Calculated properties

Task: estimate the r2SCAN+rVV10 result for an O vacancy near the interface of amorphous SiO2 on amorphous InGaZnO4 (model 2) (5.4 Å into the amorphous SiO2 from interface 1, total charge 0, reaction: Si-Si + a free H atom → Si• + H-Si, or a bridge of H) (remark: one path at one site in one model; the start was held apart, and is no minimum; not checked against measurements).
Answer: EFS − EIS -1.07 eV

Task: estimate the PBE0-D4//rev-vdW-DF2 result for gaseous GaC8H18NO in the saturated vapor over solid Ga2(C6H12NO)2(Me)4 (C6H12NO has SMILES CC([O-])=NC(C)(C)C) (molecular crystal, space group P-1, hypothetical packing copied from the Al analogue) (remark: the same calculation in rev-vdW-DF2 missed its lab check on differences between like compounds; melting and decomposition are ignored; this method overstates metal-organics' vapor pressures, on average over tenfold; a free molecule has an imaginary mode).
Answer: mol. frac. at temp. where VP is 1 Torr 1

Task: estimate the r2SCAN meta-GGA result for an In atom (bonded to 6 O; to 5 O without the defect; 2.64 Å from the defect) at interstitial H (charge -1; as a hydroxyl; nearest metals Zn at 2.5 Å, In at 2.6 Å, In at 2.6 Å, Zn at 2.9 Å and Ga at 3.0 Å) in a-InGaZnO (In:Ga:Zn = 2:2:1) (remark: not checked against measurements; a learned potential made the glass; metals trap two of the electrons, and in HSE06 such forms are almost never as stable as charge +1; includes a lasting rearrangement of the glass; without the cell's charged background, about 0.2 eV higher per unit of positive charge; with the core hole its sign may differ).
Answer: initial-state contribution to the In 1s binding energy shift from the average over In atoms in the defect-free film -0.53 eV and initial-state In 1s core-level shift (CLS) from the same atom's binding energy in the pristine structure -0.12 eV

Task: estimate the r2SCAN+rVV10 result for wurtzite GaN doped with 16.7% Gd on the cation sites (single-domain (0001) epitaxial film, -1% biaxial strain, alloy modeled by one Ga40Gd8N48 SQS) (remark: not checked against measurements).
Answer: piezoelectric tensor component e33 0.99 C m⁻², piezoelectric tensor component e31 -0.61 C m⁻², piezoelectric tensor component e15 -0.43 C m⁻² and e31,f piezoelectric coefficient of a substrate-clamped film -0.99 C m⁻²

Task: estimate the HSE06 hybrid DFT result for the Cr interstitial in 2H-tungsten diselenide.
Answer: Cr–Se nearest-neighbour bond length for charge +2 2.54 Å and Cr–Se nearest-neighbour bond length for charge +1 2.59 Å

Q: What does HSE06 hybrid DFT give for an O vacancy in amorphous In2O3 (180-atom sample no. 7, Fermi level at the conduction band minimum, against ½O2) (remark: a learned potential made the glass; not checked against measurements)?
A: The defect formation energy at the lowest-energy site, q = +2 is 1.08 eV and the defect formation energy at the lowest-energy site, q = 0 is 1.88 eV.

Q: What does RPBE//rev-vdW-DF2 give for AlH3* → AlH2* + H* on Al/Ir-terminated IrAl(110) (remark: this method puts whole depositions too far uphill; a bond is so stretched that an adsorbate may be little more than its pieces)?
A: The energy change of the surface reaction, each species adsorbed on its own is -0.21 eV.

Task: estimate the LAK on r2SCAN geometries result for heavily doped InGaZnO4 (R3m) in which 3.1×10²¹ aluminum atoms per cm³ replace 25% of the indium atoms (gallium and zinc occupying different crystal layers, neutral dopant superlattice, r2SCAN cell parameters of the undoped host, SOC excluded) (remark: not checked against measurements).
Answer: doping-induced valence band edge shift (aligned at the host cores) 0.046 eV, retained spectral weight at the valence band maximum (VBM) 97 %, aluminum character of the valence band edge 0.0 %, doping-induced conduction band edge shift (aligned at the host cores) 0.071 eV, conduction-band-edge spectral weight after doping 99 % and Al character of the CBM 2.9 %

Q: What does r2SCAN+rVV10 give for the reaction SiH2Cl2(g) → SiHCl2* + H* (dissociative adsorption) at the two atoms of the upper terrace's last dimer (bare Si and bare Si) on clean Si(001)-2×1 with rebonded SB steps (4.73 nm² cell) (remark: the steps were kept buckled, though a level form with spins is lower in some methods)?
A: The bond distance of the new Si-Si bond in the product state is 2.33 Å and the r(H-Si), bond formed, in the product geometry is 1.49 Å.

Task: estimate the HSE06 on r2SCAN geometries result for an In atom (bonded to 6 O; 3.89 Å from the defect) at an O vacancy holding two H (charge +2; as one H on metal and a hydroxyl; the missing O was bonded to 2 In and 1 Ga; nearest metals Ga at 1.9 Å, In at 2.1 Å, In at 2.2 Å, Ga at 3.2 Å and Ga at 3.2 Å) in a-InGaZnO (In:Ga:Zn = 1:3:2) (remark: such values missed their lab check, which had only other elements; a learned potential made the glass).
Answer: ¹¹⁵In NQCC (C_Q) -282 MHz

Task: estimate the r2SCAN meta-GGA result for TiSi2 (titanium disilicide) (Fddd) (structure type C54, axis convention c > a > b, shear plane (001), shear direction [010], other σij = 0) (remark: past the first instability in r2SCAN).
Answer: bond length d of the most stretched Si–Si pair at a shear strain of 24.5% 2.782 Å and bond length d of the most stretched Si–Si pair at a shear strain of 28% 2.836 Å

Q: What does r2SCAN meta-GGA give for oxygen vacancy near the a-HfO2/a-In3GaZn2O8 interface (2.8 Å into the amorphous In3GaZn2O8 from interface 2, total charge +1, reaction: H in the O vacancy → the vacancy + H on a nearby anion) (remark: one path at one site in one model; the products have a lower arrangement; not checked against measurements)?
A: The reverse barrier is 0.76 eV.